compound; case; functional; theoretical electronic band gap [eV]
TaMn; (110) film, about 13 Å thick, with Fe for the outermost Mn; HSE12; 0.00